Computed values

(-111) facet of monoclinic HfO2 bearing 2.3 terminal and 2.3 bridging hydroxyl (OH) groups per square nanometer, reaction Ru(tmm)(CO)3 → Ru(tmm)(CO)2* + CO (Ru(tmm)(CO)3 = tricarbonyl(trimethylenemethane)ruthenium), in-plane cell area 1.31 nm² / r2SCAN+rVV10 (remark: this method missed its lab check on barriers) / activation barrier (from the adsorbed state) 1.49 eV / transition-state energy (relative to the separated reactants) 0.54 eV
a-SiO2 (4.1 OH/nm²), HfCl4 adsorbed on a full inhibitor layer of (dimethylamino)dimethyl(octyl)silane (bound by SiMe2(nOct)(NMe2) + H* → SiC10H23* + C2H7N; 2.8 per nm²), in-plane cell area 1.45 nm² / optB88-vdW//r2SCAN+rVV10 (remark: not checked against measurements; one patch of a glass that a learned potential made; the slab has a lower form) / molecular adsorption energy (negative if bound) -0.82 eV
clean TiN (100) facet, WOCl4 adsorbed on a full inhibitor layer of butanethiol (bound by BuSH → C4H9S* + ½ H2; 5.6 per nm²), in-plane cell area 1.78 nm² / r2SCAN+rVV10 (remark: the adsorbed precursor is ionized, so this holds only at about one per cell; the reference layer relaxed to a lower form) / shortest distance from the molecule's O to an inhibitor's H 2.43 Å / height of the precursor's W above the undisturbed layer's top heavy atom 2.8 Å / net Bader charge of the adsorbed molecule -0.43 e